Calculated properties

We ran PET-MAD-S 1.6 (machine-learned potential) on Ti₁₅Cd₆Bi₂As (Fmmm, no. 69) and found that its softest optical mode frequency at q = 0 (negative if unstable) is 61.20 1/cm.

When FePd₈Cu₂ (C2/m, no. 12) is calculated with MACE-MPA-0 (machine-learned potential), the softest optical mode frequency at q = 0 (negative if unstable) is 82.20 1/cm.

When ZnZr₄In₅ (P4/mmm, no. 123) is calculated with PET-OMAD-S (machine-learned potential), the softest optical mode frequency at q = 0 (negative if unstable) is 21.12 1/cm.

When SnPbTi₂O₆ (Amm2, no. 38) is calculated with MACE-MPA-0 (machine-learned potential), the softest optical mode frequency at q = 0 (negative if unstable) is 11.71 1/cm.

When Ta₃WO₆ (R3, no. 146) is calculated with PET-OMAD-S (machine-learned potential), the softest optical mode frequency at q = 0 (negative if unstable) is 147.0 1/cm.

We ran MACE-MPA-0 (machine-learned potential) on CrFe₃S₄ (P4̄3m, no. 215) and found that its softest optical mode frequency at q = 0 (negative if unstable) is 74.77 1/cm.

We ran PBEsol on PdGeS (Pca2₁, no. 29) and found that its softest optical mode frequency at q = 0 (negative if unstable) is 107.9 1/cm, its onset of the high-absorption region (α ≥ 10/μm) is 0.928 eV, its reflectance (589 nm) is 55.43 %, its refractive index at 589 nm is 4.846, its extinction coefficient k at 589 nm is 3.053 and its refractive index at 193 nm is 1.430.

When Sr₂CuSb (Fm3̄m, no. 225) is calculated with WC, the softest optical mode frequency at q = 0 (negative if unstable) is 61.07 1/cm.

We ran SevenNet-0 (machine-learned potential) on PbGe₄S₃Te₂ (I4mm, no. 107) and found that its softest optical mode frequency at q = 0 (negative if unstable) is -149.8 1/cm.

We ran PET-OMat-S (machine-learned potential) on Ti₄CrC₂N₃ (R3m, no. 160) and found that its softest optical mode frequency at q = 0 (negative if unstable) is 119.6 1/cm.

When Rb₂CdSiTe₄ (I4̄2m, no. 121) is calculated with PBEsol, the softest optical mode frequency at q = 0 (negative if unstable) is 37.02 1/cm.

When AlAu₇ (P2/m, no. 10) is calculated with SevenNet-0 (machine-learned potential), the softest optical mode frequency at q = 0 (negative if unstable) is 28.21 1/cm.